Simulation summary

| Formula | Symmetry | Theory | Result |
|---|---|---|---|
| Li5AuO2Te | P4/mmm | r2SCAN meta-GGA | electron effective mass 0.50 electron masses |
| MnCo2Pd | P4mm | r2SCAN+rVV10 | magnetic moment 2.0 μB per atom |
| CdNbPd2 | P4/mmm | BEEF-vdW | elastic constant C13 102.2 GPa; elastic constant C33 178.7 GPa; elastic constant C44 69.80 GPa; Poisson's ratio (Hill average) 0.320; longitudinal speed of sound in a polycrystal 4.493 km/s; transverse speed of sound in a polycrystal 2.313 km/s |
| YTi2InC | P4/mmm | r2SCAN+SOC | density of states within about 0.2 eV of the Fermi level 0.803 states/eV per atom |